First-principles data

With r²SCAN, we obtain for N on O's site next to interstitial Cu in α-Al2O3 (R-3c) (charge 0) (remark: such values missed their lab check, which had only other elements) a ΔE_B(Al 2p) w.r.t. perfect bulk (initial-state approx., 1 atom, 1.8 Å from defect center) of -0.30 eV, an Al 2p binding energy shift from the defect-free crystal in the initial-state approximation, for one atom 2.1 Å from the defect centre (lower value of 2 site types at this distance) of -0.40 eV, an initial-state chemical shift of the aluminum 2p binding energy, referenced to the perfect lattice, for the atom with the higher value of 2 distinct kinds lying 2.1 Å from the centre of the defect of -0.32 eV, a ΔE_B(Al 2p) w.r.t. perfect bulk (initial-state approx., 1 atom, 2.7 Å from defect center) of -0.45 eV, a ΔE_B(Al 2p) w.r.t. perfect bulk (initial-state approx., 1 atom, 2.9 Å from defect center) of 0.20 eV and a ΔE_B(Al 2p) w.r.t. perfect bulk (initial-state approx., 1 atom, 5.4 Å from defect center) of 0.21 eV.